Calculated properties

[TASK] SiGe (Pmma), at 3 GPa: computed band gap = 0.78 eV; vs measured: Si0.5Ge0.5 (alloy, amorphous): optical gap = 1.43 eV (film, hydrogenated a-Si,Ge:H, about 50 at.% Ge, magnetron sputtered, Tauc plot)
[HSE06] CoNiB2 (Amm2), at 8 GPa: computed band gap = 0.00 eV
[MS2] Na2ScO6Br (R-3): computed band gap = 1.40 eV
[WC] Y₂HfZn₃ (No. 12): computed band gap = 0.00 eV
[HSE06] manganese disilicide (No. 181): computed band gap = 0.00 eV
[HSE12s] InSbNAs (No. 160): computed band gap = 0.00 eV
[GGA-PBEsol] ZrV2N3 (P4/nmm): computed band gap = 0.00 eV
[GGA-PBEsol] rhombohedral bismuth ferrite (No. 161): computed band gap = 0.85 eV